Compound	Functional	Isochoric specific heat capacity (298 K) [J/g·K]
calcite-type gallium orthoborate	r2SCAN	0.584